Computed values

1. YRhTe (F-43m): r2SCAN+rVV10 crystal density 7.81 g/cm³, decomposition energy ΔEd (compound minus competing phases) -50 meV atom⁻¹, atomisation energy per atom 5.47 eV atom⁻¹
2. Li6MgHfO6 (R3): DFT (r2SCAN) crystal density 4.27 g/cm³, decomposition energy ΔEd (compound minus competing phases) 55 meV atom⁻¹, atomisation energy per atom 4.99 eV atom⁻¹
3. sodium germanate (Cmc2_1): r2SCAN+rVV10 crystal density 3.40 g/cm³, decomposition energy ΔEd (compound minus competing phases) -52 meV atom⁻¹, atomisation energy per atom 4.46 eV atom⁻¹; vs lab value: density = 3.31 g/cm³ (orthorhombic)
4. Cs5BaPd9Se12 (Cm): DFT (r2SCAN) crystal density 5.70 g/cm³, decomposition energy ΔEd (compound minus competing phases) 45 meV atom⁻¹, atomisation energy per atom 3.58 eV atom⁻¹, density of states at the Fermi level 0.29 per eV per atom
5. SrMg15O16 (Im-3m): DFT (r2SCAN) crystal density 3.73 g/cm³, decomposition energy ΔEd (compound minus competing phases) 80 meV atom⁻¹, atomisation energy per atom 5.17 eV atom⁻¹
6. Hf3Ti3In2B (P-62m): DFT (PBEsol) crystal density 9.35 g/cm³, decomposition energy ΔEd (compound minus competing phases) 86 meV atom⁻¹, density of states at the Fermi level 0.92 per eV per atom
7. strontium peroxide (C2/c): DFT (r2SCAN) crystal density 4.52 g/cm³, decomposition energy ΔEd (compound minus competing phases) -105 meV atom⁻¹, atomisation energy per atom 4.57 eV atom⁻¹; vs lab value: SrO2 (tetragonal, I4/mmm): density = 4.78 g/cm³ (298 K)
8. LiMg4Zn2AlO8 (I4/mmm): r2SCAN+rVV10 crystal density 4.45 g/cm³, decomposition energy ΔEd (compound minus competing phases) 30 meV atom⁻¹, atomisation energy per atom 5.08 eV atom⁻¹
9. KGaTe2 (Fdd2): r2SCAN+rVV10 crystal density 4.26 g/cm³, atomisation energy per atom 3.03 eV atom⁻¹
10. Y2Zr2O6ClF (R-3m): r2SCAN+rVV10 crystal density 5.22 g/cm³, atomisation energy per atom 7.10 eV atom⁻¹
11. Mn5Si3B (Cmc2_1): DFT (r2SCAN) crystal density 5.68 g/cm³, decomposition energy ΔEd (compound minus competing phases) 173 meV atom⁻¹, atomisation energy per atom 4.24 eV atom⁻¹, density of states at the Fermi level 0.49 per eV per atom
12. Ir6InSn2B3 (P-62m): DFT (r2SCAN) crystal density 14.22 g/cm³, decomposition energy ΔEd (compound minus competing phases) 18 meV atom⁻¹, atomisation energy per atom 6.10 eV atom⁻¹, density of states at the Fermi level 0.30 per eV per atom